When silicon at the Σ17 (530) symmetric grain boundary with tilt axis [001] in body-centred cubic tungsten (solute coverage of 1.14 nm⁻²) is calculated with DFT-r2SCAN (remark: this method missed its lab check), the ΔE_seg of the lowest-energy segregation site vs. the most stable bulk W site (negative = favourable) is -1.32 eV.